When cubic GaNiTa (space group F-43m, cubic) is calculated with DFT (PBE), the net magnetic moment μ is 0.00 μB/atom.